Computed values

Within HSE, Cu_{i} in indium-gallium-zinc-oxygen glass (14.3 at.% In, 14.3 at.% Ga, 14.3 at.% Zn and 57.1 at.% O) (averaged over sites) (remark: this method failed its lab check; a learned potential made the glass; only 1 of 6 sites gave a value) is found to have an effective correlation energy U (charge +1) of 1.17 eV and an effective correlation energy U (charge 0) of 0.14 eV. amorphous Zr70Si30 oxide was studied in r2SCAN+rVV10 (remark: a learned potential made the glass), where its harmonic heat capacity (500 K) equals 0.617 J/(g K) and its harmonic heat capacity (600 K) equals 0.643 J/(g K). Sb–Se glass (6 at.% Sb and 94 at.% Se) was studied in r2SCAN+rVV10 (remark: a learned potential made the glass; this method failed its lab check; its conductivities tend to be low), where its Allen-Feldman thermal conductivity at 300 K equals 0.135 W/(m K) and its thermal diffusivity at 300 K equals 0.105 mm²/s. Au_{i} in titanium-oxygen glass (33.3 at.% Ti and 66.7 at.% O) (averaged over sites) was studied in HSE (remark: this method missed its lab check; a learned potential made the glass), where its vertical level above valence band (charge +1 to +2) equals 0.47 eV and its vertical level below conduction band (charge +1 to +2) equals 3.77 eV. N_{O} in aluminum-magnesium-oxygen glass (28.6 at.% Al, 14.3 at.% Mg and 57.1 at.% O) was studied in HSE (remark: this method missed its lab check; a learned potential made the glass), where its standard deviation over sites of the vertical level above valence band (charge 0 to -1) equals 0.39 eV and its standard deviation over sites of the vertical level above valence band (charge -1 to 0) equals 0.47 eV. amorphous As31Ge13Se56 was studied in r2SCAN+rVV10 (remark: a learned potential made the glass; this method failed its lab check; its conductivities tend to be low), where its Allen-Feldman thermal conductivity at 300 K equals 0.152 W/(m K) and its thermal diffusivity at 300 K equals 0.114 mm²/s. Within HSE, interstitial Cl in amorphous TeO2 (mean over sites, Fermi level at the valence band's top, against Cl2 molecules) (remark: this method failed its lab check; a learned potential made the glass) is found to have a formation energy (charge 0) of 1.02 eV and a formation energy (charge -1) of 1.60 eV. Within r²SCAN, glassy Ti–Zr–Si (43 at.% Ti, 30 at.% Zr and 27 at.% Si) (remark: a learned potential made the glass; this method failed its lab check) is found to have a total thermal conductivity at 300 K of 4.29 W/(m K), an electronic thermal conductivity at 300 K of 3.68 W/(m K) and a vibrational thermal conductivity at 300 K of 0.61 W/(m K).